| Crystal | Symmetry | System | Functional | Nearest-neighbor H-As distance (charge state +1) [Å] | Nearest-neighbor H-Al distance (charge state -1) [Å] |
|---|---|---|---|---|---|
| Ga7AlAs8 | F-43m | interstitial H, an ordered alloy | r2SCAN | 1.51 | 1.65 |